- tetragonal dinickel silicide (Ni₂Si) (P4/nmm), (100) slab, 8.5 Å film: r2SCAN work function 4.82 eV [lab value: Ni2Si (Pnma): work function 4.94 eV]
- α-chromium, Cu(Cr), 1 in 32: r2SCAN a 2.831 Å, mean dopant–neighbour distance over the 8 closest atoms 2.496 Å, volume change per atom 0.155 %
- tetragonal TaRu₃Al₂(110) surface (P4/mmm), 8.7 Å film: HSE06 work function 4.59 eV
- Ba5Ga5Si (P-6m2), Sb substituting for Si, 1 in 4: r2SCAN a 5.928 Å, length of lattice vector c 10.89 Å, mean dopant–neighbour distance over the 5 closest atoms 3.568 Å, volume change per atom 0.699 %
- orthorhombic B₅N₃PAs (Imm2), neutral P(As), 50-atom cell: CAM-B3LYP calculated largest spacing between adjacent energy levels near the Fermi level 4.583 eV, calculated HOMO-LUMO gap 4.583 eV
- Ac2SiI2 (C2/m): TASK (remark: doubtful) hole effective mass (harmonic mean over directions) 0.780 m0
- ZrPd2Sb (P63/mmc): HSE03 calculated bandgap 0.00 eV
- Ca₂CuFeO₃S, (100)-oriented film, about 8 Å thick, with Mn for the outermost Fe: HSE06 (remark: doubtful) electron affinity 2.94 eV